Computed values

We ran HSE06 hybrid DFT on rhombohedral SnMn<sub>3</sub>Nb<sub>2</sub> (space group R-3m) and found that its net magnetic moment is 2.01 μB/atom. When orthorhombic Cd<sub>2</sub>Ca<sub>2</sub>SiGe (space group Imma) is calculated with r2SCAN meta-GGA, the formation energy is -0.44 eV/atom. We ran OFR2 on cubic barium yttrium oxide (space group Fd-3m) and found that its mean electron effective mass is 0.45 m_e. We ran HSE12s on tetragonal Ge<sub>3</sub>Si<sub>5</sub> (space group P-4m2) (biaxial ε<sub>∥</sub> = +2.4%, (110) plane) and found that its theoretical smallest direct gap is 1.106 eV. When tetragonal GaAgGeSe<sub>4</sub> (space group I-4) is calculated with PET-OMat-S (machine-learned potential) (remark: without LO-TO splitting), the highest zone-center phonon frequency is 258 cm-1. We ran HSE06 hybrid DFT on chalcopyrite ZnSiSb<sub>2</sub> (biaxial ε<sub>∥</sub> = -0.5%, (100) plane) and found that its theoretical smallest direct gap is 1.319 eV, its energy relative to the unstrained cell is 0.404 meV/atom and its mean in-plane stress, positive in tension is -0.474 GPa. We ran r2SCAN meta-GGA on tetragonal Cu<sub>2</sub>SrSiAs (space group I4mm) (constrained to the SrPd<sub>2</sub>SiAs lattice) and found that its resistivity times mean free path, ρλ (along c) is 20.33 10⁻¹⁶ Ω m². We ran r2SCAN meta-GGA on GeSn3 (space group Cmme) and found that its volume is 33.9 Å³/atom. When tetragonal Al<sub>3</sub>Au<sub>4</sub> (space group I4/mmm) is calculated with PET-OMat-S (machine-learned potential), the volume is 16.9 Å³/atom. When cubic CuWTa<sub>2</sub> (space group Fm-3m) is calculated with PET-OMat-S (machine-learned potential), the lowest optical phonon at the zone centre (negative if imaginary) is 121.8 cm⁻¹. We ran r²SCAN-L on orthorhombic NbTaAsP (space group Pmm2) and found that its formation energy is -0.80 eV/atom. When tetragonal NaBVO<sub>4</sub> (space group I-4) is calculated with LDA+U, the largest spin moment on one atom is 0.963 μB. When rhombohedral Sn<sub>7</sub>Se<sub>5</sub>Te<sub>2</sub> (space group R-3m) is calculated with HSE06 hybrid DFT, the volume is 28.5 Å³/atom. When monoclinic Pt<sub>3</sub>CaSr<sub>2</sub>Si<sub>6</sub> (space group C2/m) is calculated with DFT (PBEsol), the lowest optical phonon at the zone centre (negative if imaginary) is 53.41 cm⁻¹. We ran evGW0@r²SCAN on Na2SiSeO6 (space group R3) (+0.75% biaxial strain in the (11-20) plane) and found that its theoretical band gap is 6.26 eV. We ran DFT-LDA on CaInAl (space group P-62m) and found that its volume is 23.3 Å³/atom.